Calculated properties

potassium cadmium zinc fluoride K2CdZnF6 (Fm-3m, #225) by DFT (r2SCAN) → electron DOS effective mass 0.47 m_0, effective conduction band density of states (300 K) 8.2e+18 cm^-3, gap to the next-higher conduction band 4.48 eV, effective mass of a hole (m*h) 1.2 m_0, mh* (DOS) 7.8 m_0, effective density of states in the valence band at 300 K 5.4e+20 cm^-3
barium strontium iron oxide BaSrFe4O8 (P-31m, #162) by hybrid DFT (HSE06) → max. abs. magnetic moment per Fe atom (within atomic spheres) 3.70 μ_B
Zr-Ti-Nb compound ZrTiNb (C2/m, #12) by DFT (r2SCAN) → avg. Bader vol. (Zr) 18.6 Å3, avg. Bader vol. (Ti) 14.7 Å3, avg. Bader vol. (Nb) 25.3 Å3
lithium neptunium vanadium oxide LiNpVO6 (P-1, #2) by DFT (r2SCAN) → Np spin moment magnitude (with SOC) 0.74 μ_B, total spin magnetic moment with spin-orbit coupling 0.93 μB per formula unit